Crystal  System  Functional  Remark  Result
tetragonal polymorph of ZrO2 (P42/nmc) with tin replacing 3.12% of the host cations  stress-free, one quasi-random Zr31SnO64 cell  DFT (r2SCAN)  the same calculation in r2SCAN+rVV10 missed its lab check  energy referenced to the polar Pca21 structure 29.4 meV per formula unit
the aqueous half-reaction [SnF3(OH)2(H2O)]⁻ + 2 H⁺ + 2 e⁻ ⇌ [SnF3]⁻ + 3 H2O  -  ωB97M-V/SMD//B3LYP-D4 with no outer waters  this method missed its lab check; the method's mean absolute error on like measurements is 0.49 V  standard reduction potential vs. SHE 0.34 V